Computed values

r2SCAN gives tetragonal RhIr₂Mg₃ (P4/mmm) (on the lattice of RhNi2Mg3) a calculated bandgap of 0.00 eV.
HSE06 gives cubic Rh₃Ir (Pm3̄m) (-1.5% uniaxial strain along [001]) a lowest ω_opt(Γ) (< 0 if imaginary) of 165.0 cm⁻¹.
PET-OMAD-S (machine-learned potential) gives monoclinic WTi₄ (C2/m) a lowest ω_opt(Γ) (< 0 if imaginary) of 106.4 cm⁻¹.
PBEsol gives orthorhombic Mo₂RuNi (Cmmm) (remark: without LO-TO splitting) a highest optical phonon frequency at Γ of 244 cm⁻¹.